{"formula": "Ti₁₁CuP₈", "sg": "Pbam", "xc": "r2SCAN", "nearest-neighbour Cu–P distance [angstrom]": 2.41, "nearest-neighbour Ti–P distance [angstrom]": 2.43}
{"formula": "LiAu₄Al", "sg": "C2/m", "xc": "r2SCAN", "nearest-neighbour Au–Al distance [angstrom]": 2.63, "nearest-neighbour Li–Au distance [angstrom]": 2.65}